Computed values

Within r2SCAN+D3(BJ), TiLi2I6 (space group R-3, no. 148) is found to have a computed bandgap energy of 1.01 eV.